Computed values

## ZrSn (P4/mmm)
PET-OMAD-S (machine-learned potential) results
formation energy: -0.48 eV/atom

## barium strontium calcium oxide (Ba2Sr3CaO6) (No. 12)
vdW-DF-cx results
remark: doubtful: it includes the strain energy of another functional's geometry
formation energy: -2.87 eV/atom

## lithium platinum antimonide (Li2PtSb) (No. 216)
r2SCAN-L results
formation energy: -0.69 eV/atom

## lanthanum yttrium vanadium oxide (LaYV2O8) (No. 119)
vdW-DF-cx results
remark: doubtful: it includes the strain energy of another functional's geometry
formation energy: -3.21 eV/atom

## intermetallic Zr3FeRh2 (No. 123)
optB88-vdW results
remark: doubtful: it includes the strain energy of another functional's geometry
formation energy: -0.62 eV/atom

## SrLaPdIn (F-43m)
PET-MAD-S 1.6 (machine-learned potential) results
formation energy: -0.55 eV/atom

## intermetallic YGaAl2 (No. 123)
MACE-MPA-0 (machine-learned potential) results
formation energy: -0.46 eV/atom

## O4PbSi (No. 20)
HSE06 results
remark: doubtful: it includes the strain energy of another functional's geometry
formation energy: -1.69 eV/atom

## Al2Cu2NiRhZr2 (No. 115)
r2SCAN+rVV10 results
formation energy: -0.58 eV/atom

## InOPSe2Te (No. 1)
PBEsol results
formation energy: -0.55 eV/atom

## AgAlSeTe (No. 9)
PET-OMAD-S (machine-learned potential) results
formation energy: -0.42 eV/atom

## Ti4CoPd (Cmmm)
OFR2 results
formation energy: -0.34 eV/atom